First-principles data

Within DD-PBE0 on HSE06 geometries, the (F_i + Vac_Si) complex in 4H-SiC (4H polytype, charge -1, spin 1, on the hexagonal site of Si, about Cs symmetry, nucleus: C with 4 Si at 1.87 to 1.90 Å, 2.93 Å from the atom with the most spin) is found to have a carbon-13 contact hyperfine coupling of 6.65 MHz, a b(¹³C) (where A∥ = a + 2b) of 1.27 MHz and a net unpaired spin inside the atomic Voronoi polyhedron of 0.023 electrons.